DFT results

Compound; Symmetry; Method; Remark; Result
intermetallic Pt4CuAl5; P4/mmm; DFT-PBEsol; doubtful: two programs disagree under PBEsol; "real part of the complex refractive index at 589 nm 2.044; real part of the complex refractive index at 193 nm 1.698"
intermetallic NiAg; Pmma; DFT-PBEsol; -; "crystal density 10.25 g/cm3; nearest-neighbor distance averaged over all atoms 2.595 Å; lattice parameter a 4.364 Å; cell length b 2.685 Å; unit-cell parameter c 4.607 Å; average distance from the Ni site to its 12 nearest neighbors 2.665 Å"